{"formula": "low-density amorphous structure of InGaZnO4 at 5.24 grams per cubic centimetre", "case": "Zn atom (with a share of the trapped electrons; neighbours O at 1.93, 1.97 and 2.09 Å; nearest metal Ga at 2.51 Å; 1.72 Å from the defect) at an O vacancy (charge 0; the missing O was bonded to 1 In, 1 Ga and 1 Zn; nearest metals Ga at 1.5 Å, Zn at 1.7 Å, In at 2.3 Å, Zn at 3.0 Å and Zn at 3.2 Å)", "xc": "r²SCAN", "remark": "such values missed their lab check; a learned potential made the glass; the structure isn't a minimum in HSE06", "quadrupole coupling C_Q of ⁶⁷Zn [MHz]": -15.0, "field-gradient asymmetry η": 0.69}
{"formula": "ZrCp(NMe2)3 adsorbed on Ir(111), with a quarter layer of O in fcc hollows (2×2)", "case": "coverage 0.98 per nm², intact", "xc": "vdW-DF2", "shortest bond from adsorbate H to surface Ir [Å]": 2.00}
{"formula": "system of two uncharged N atoms in free space", "case": "lowest electronic state found, spin-unrestricted", "xc": "scalar-relativistic PBE0", "remark": "unlike r2SCAN's", "net number of unpaired spins (0.25 Å apart)": 0.00}
{"formula": "gaseous InF2(C2H5)", "xc": "HSE06-D3(BJ)//r²SCAN+rVV10", "remark": "only r2SCAN+rVV10 has a lab check's verdict", "dimerisation energy (per dimer, negative if bound) [eV]": -2.05}